1. HgCd7Te8 [F-43m]: HSE06 calculated E_g (with SOC) 0.98 eV
2. BaSi6ON8 [Imm2, No. 44]: r²SCAN energy above hull (E_hull) 0.0 meV per atom, cohesive energy 5.99 eV atom⁻¹, ρ 3.77 g/cm^3
3. Ga2Ru2La7 [Imm2, No. 44]: r²SCAN density of electronic states at ε_F 0.60 per eV per atom
4. Tl2Au2Rb [C2/m, No. 12]: r²SCAN imaginary dielectric function ε_2 (interband only) at 3 eV 9.1, imaginary dielectric function ε_2 (interband only) at 5 eV 4.0